First-principles data

* SbB5P6 (Amm2), on the lattice of AlB5P6: optB88-vdW average DOS within approximately ±0.4 eV of the Fermi level 0.281 states/eV per atom
* MnFeCoNi5 (Pmm2), +3.6% biaxial strain in the (001) plane, other dimensions held: GGA-PBEsol average nearest-neighbour interatomic distance 2.489 Å, shortest Fe–neighbor distance in the first coordination shell 2.452 Å, longest Fe bond length in the first coordination shell 2.566 Å